Simulation summary

crystal & case & theory & remark & quadrupole coupling C_Q of ¹⁷O [MHz] & field-gradient asymmetry η \\
\hline
a-InGaZnO$_4$ model prepared by cooling at 3 K/ps & O atom (bonded to 1 In, 2 Ga and 1 Zn; 2.87 Å from the defect) at an O vacancy holding one H (charge +1; as H on metal; the missing O was bonded to 2 In, 1 Ga and 1 Zn; nearest metals Ga at 1.6 Å, Zn at 2.0 Å, In at 2.2 Å, In at 2.6 Å and Zn at 3.3 Å) & DFT (r2SCAN) & such values missed their lab check; a learned potential made the glass & 1.95 & 0.84 \\